Computed values

Si vacancy near the interface of SiO2 on 4H-SiC(11-20), 0.7 Å into the 4H-SiC from interface 2, at a site bonded to 3 C + 1 O; r2SCAN (remark: one site in one model; shallow levels aren't counted; the defect moves or rebonds away from this site; includes a wider rearrangement of the stack; probably a metastable form); stable charge with the Fermi level at the VBM of 4H-SiC 2 e; stable charge with the Fermi level at the CBM of 4H-SiC -2 e